Simulation summary

PbNi9Ge2 (P-3m1, trigonal) by HSE12 -> calculated bandgap 0.00 eV
Zn4Pd2Pt3 (P-3m1, trigonal), (11-20) slab, 8.5 Å thick layer by r2SCAN+rVV10+SOC -> calculated bandgap 0.00 eV